First-principles data

Q: What does PBEsol0 give for BaCu4O4Sr [I-4m2] (remark: doubtful: it includes the strain energy of another functional's geometry)?
A: The energy of mixing from BaCu2O2 and SrCu2O2 in the I41/amd structure is 8.665 meV/atom.